Computed values

According to PBE0-D3(BJ)//ωB97X-D3(BJ), gaseous SiH2(OEt)2 (name: diethoxysilane) (remark: not checked against measurements) has a vertical ionization energy of 9.96 eV and an adiabatic ionization energy (AIE) of 9.41 eV.
According to r²SCAN on r²SCAN+rVV10 geometries, a C atom (in C4F6, which has no bond to the surface; bonded to F and 2 C; one of 2 alike) of reacted octafluorocyclobutane (split into C4F6 (with no bond to the surface) and 2 × F (on Si)) on NiSi(010) (clean surface, Pnma indexing, b = shortest axis) (surface coverage 0.89 nm⁻²) (remark: the thin slab distorts; the surface is metastable, as it has a lower form; other products may be lower; a charge-transfer final state, so the main line may lie higher) has a Bader charge of C with the core hole (hole charge included) of -0.42 e and a Bader electrons gained by the adsorbate upon core-hole creation (overestimates the charge transfer) of 0.76.
At the r2SCAN level, an ordered substitutional alloy with C occupying 1/8 of the Si sites in elemental silicon (Fd-3m) (cell formula Si$_7$C, SG P-43m, charge 0) shows an average lattice parameter a referred to the host unit cell of 5.169 Å and a (V$_{alloy}$ − V$_{host}$) per C atom of -22.9 Å3.
At the r²SCAN-D4//ωB97X-D3(BJ) level, the gas-phase reaction Si(CH3)3(N(CH3)2) + Si(OCH3)(OSiH3)3 → Si(CH3)3(OCH3) + Si(OSiH3)3(N(CH3)2) (second reactant: a molecular model of a methoxy group; surface modeled: silica) (remark: not checked against measurements; part of the path wasn't followed, so the barrier may be higher) shows a ΔH‡ (298 K, singlet path, vs. separated reactants) of 64.1 kJ/mol.